Computed values

Task: estimate the HSE06 ΔSCF on r²SCAN+rVV10 geometries result for a C atom (in C2H3O2; bonded to 3 H and C) of reacted acetic acid (split into C2H3O2 (on Mg) and H (on O)) on bare MgO(100) (coverage 0.71 per nm²) (remark: not checked against measurements; other products may be lower).
Answer: C 1s BE shift (reference: C attached to C and 3 H in AcOH vapor) -1.74 eV